First-principles data

## clean Si(111)(2×2), adatom–rest-atom model, Al atom (in CH3AlCl; bonded to C and Cl, and to 2 Si of the surface) of reacted AlMe2Cl (split into CH3AlCl (on Si) and CH3 (on Si)), adsorbed at a surface density of 0.65 × 10¹⁴ per cm²
r²SCAN on r²SCAN+rVV10 geometries results
remark: the real surface's full reconstruction is left out; other products may be lower
net Bader charge of the aluminum atom in the ground state: 2.01 e
Bader charge on core-ionised Al, counting the hole's positive charge: 0.99 e
adsorbate Bader electron gain in the core-hole state (overstates charge transfer): 1.63

## monoclinic HfO2 (P21/c, No. 14), Cu in an interstitial position complexed with an Al-on-Hf substitution (Cu_i–Al_Hf), charge -2, atom: Al with 5 O at 1.86 to 1.99 Å and 1 Cu at 2.56 Å, part of the defect
r2SCAN results
net Bader charge on Al in the ground state: 2.51 e

## AlN(0001) slab with three F adatoms per four first-layer Al atoms, surface Al atom (bonded to 3 N; 2.0 Å below the adsorbate-free surface's top heavy atom) beside intact adsorbed SiH2Cl2, adsorbed at a surface density of 1.00 × 10¹⁴ per cm²
r²SCAN on r²SCAN+rVV10 geometries results
remark: the slab has an unscreened polarization field; at best metastable, as a reacted form is lower; a bond of the surface opens
net Bader charge of the aluminum atom in the ground state: 2.37 e
Bader charge on core-ionised Al, counting the hole's positive charge: 2.58 e

## α-Al2O3 (R-3c, No. 167), Zr-on-Al substitution complexed with a Mg-on-Al substitution (Zr_Al–Mg_Al), net charge 0 e
r2SCAN results
Bader atomic charge at a single Al site (distance to defect centre: 2.9 Å): 2.51 e
Bader atomic charge at a single O site (distance to defect centre: 3.0 Å): -1.65 e
Bader atomic charge at a single O site (distance to defect centre: 3.1 Å): -1.60 e
Bader atomic charge at a single O site (distance to defect centre: 3.2 Å): -1.65 e
Bader atomic charge at a single O site (distance to defect centre: 3.3 Å): -1.56 e
Al Bader charge (mean of 2 atoms, 3.6 Å from defect centre): 2.51 e

## alpha-quartz GeO2 (P3121, No. 152), P-on-Ge substitution complexed with an Al-on-Ge substitution (P_Ge–Al_Ge), charge 0, atom: Al with 4 O at 1.72 to 1.81 Å, part of the defect
r2SCAN results
net Bader charge on Al in the ground state: 2.51 e

## β-Ga2O3 (C2/m, No. 12), Zn-on-Ga substitution complexed with an Al-on-Ga substitution (Zn_Ga–Al_Ga), charge -1, on the Ga site with 6 O at 1.94 to 2.07 Å, atom: Al with 6 O at 1.84 to 2.03 Å, part of the defect
r2SCAN results
net Bader charge on Al in the ground state: 2.53 e

## uncovered (111) face of aluminum, surface Al atom (bonded to 6 Al, and to Cl and Ta of the adsorbate; 0.4 Å above the adsorbate-free surface's top heavy atom) beside intact adsorbed TaCl5, adsorbed at a surface density of 0.91 × 10¹⁴ per cm²
r²SCAN on r²SCAN+rVV10 geometries results
net Bader charge of the aluminum atom in the ground state: 0.70 e
Bader charge on core-ionised Al, counting the hole's positive charge: -0.50 e

## α-cristobalite SiO2(101) surface with 4.9 single silanol groups per nm², Al atom (in C4H10AlO3; bonded to O and C, and to 2 O of the surface) of the adsorbed product of the step O-AlEt2* + O3 → O-AlEt(OOOEt)* (earlier: AlEt3 monomer binds at O-H and loses Et as C2H6), adsorbed at a surface density of 0.61 × 10¹⁴ per cm²
r²SCAN on r²SCAN+rVV10 geometries results
remark: the product may have lower forms
net Bader charge of the aluminum atom in the ground state: 2.41 e
Bader charge on core-ionised Al, counting the hole's positive charge: 2.71 e
adsorbate Bader electron gain in the core-hole state (overstates charge transfer): 0.23

## MgO, vacant Mg site complexed with an Al-on-Mg substitution (Va_Mg–Al_Mg), charge -1, atom: Al with 6 O at 1.90 to 2.07 Å, part of the defect
r2SCAN results
net Bader charge on Al in the ground state: 2.50 e

## a-Ta2O5 functionalized with OH at 4.7 groups/nm², Al atom (in C2H6AlO; bonded to O and C, and to 2 O of the surface) of the adsorbed product of the step O-AlEt2* + H2O → O-AlEt(OH)* + C2H6 (earlier: AlEt3 monomer binds at O-H and loses Et as C2H6), adsorbed at a surface density of 0.79 × 10¹⁴ per cm²
r²SCAN on r²SCAN+rVV10 geometries results
remark: one small patch, and a learned potential made the glass; the surface is metastable, as it has a lower form; the product may have lower forms
net Bader charge of the aluminum atom in the ground state: 2.42 e
Bader charge on core-ionised Al, counting the hole's positive charge: 2.75 e
adsorbate Bader electron gain in the core-hole state (overstates charge transfer): 0.25